First-principles data

| Crystal | Symmetry | Case | expt. | Method | Remark | Result |
|---|---|---|---|---|---|---|
| MoPd | Pmma | - | - | MS2 | - | density of states within about 0.2 eV of the Fermi level 0.755 states/eV per atom; mean Fermi velocity 3.827 10⁵ m/s |
| Cd3STe2 | Imm2 | - | - | LDA | - | theoretical band gap 0.3 eV |
| In4GeO4 | Cmc2_1 | - | - | SevenNet-l3i5 (machine-learned potential) | without LO-TO splitting | highest zone-center phonon 545 cm⁻¹ |
| B2 CoGa | - | +3.6% uniaxial strain parallel to [001] | - | GW (G0W0@PBE) | - | density of states within about 0.2 eV of the Fermi level 0.589 states/eV per atom; mean Fermi velocity 2.589 10⁵ m/s |
| EuPd2Si2 | P4/nmm | - | - | HSE | - | bulk modulus 106 GPa |
| VBr3 | C2/m | ↑↓↑↓ spin stacking of (100) planes | - | rVV10 | doubtful: the cells may differ in a second way, such as a distortion that only some of them made, so their differences needn't come from the stated change | energy relative to the ferromagnetic start 20.42 meV per V atom |
| Gd2Pt5Si2 | P4/mmm | - | - | r²SCAN | - | magnetic moment 1.6 μB per atom |
| LiYbSi | P-6m2 | - | - | r²SCAN | - | density of states within about 0.2 eV of the Fermi level 0.488 states/eV per atom |
| Ag2Sb2MnSe6 | C2/m | - | - | EV93 | - | magnetic moment 0.4 μB per atom |
| Ca2BiTaO6 | Amm2 | - | - | r²SCAN | - | lattice constant a 7.444 Å; lattice constant b 5.979 Å; lattice constant c 9.508 Å; density 4.442 g/cm³; mean distance to the nearest neighbour 2.008 Å; shortest distance from Bi to another atom 2.059 Å |
| Ti3CrC4 | R-3m | - | - | GGA-PBEsol | - | magnetic moment 0.0 μB per atom |
| Ga2Si2O7 | C2/m | -3.6% uniaxial strain parallel to [001] | - | GGA-PBEsol | - | hole mass (harmonic mean over directions) 1.478 m_e; energy relative to the unstrained cell 10.63 meV/atom; uniaxial stress, positive in tension -8.540 GPa |
| BiScO3 | R3c | - | - | r2SCAN+rVV10 | doubtful | hole mass (harmonic mean over directions) 1.911 m_e |
| USb | Fm-3m | - | ordered moment = 2.82 μB (for U, antiferromagnetic) | TASK | - | density of states within about 0.2 eV of the Fermi level 1.905 states/eV per atom; mean Fermi velocity 1.096 10⁵ m/s; spin polarisation near the Fermi level 91.83 %; largest spin moment on one atom 2.662 μB |
| SnPbAs2 | R3m | - | - | rMS-RPBEl | - | density of states within about 0.2 eV of the Fermi level 0.454 states/eV per atom; mean Fermi velocity 7.896 10⁵ m/s |
| CoNiAs | F-43m | - | - | r²SCAN | doubtful: the cells may be in different spin or electronic states, so their differences needn't come from the stated change | elastic constant C11 217.7 GPa; elastic constant C12 166.2 GPa |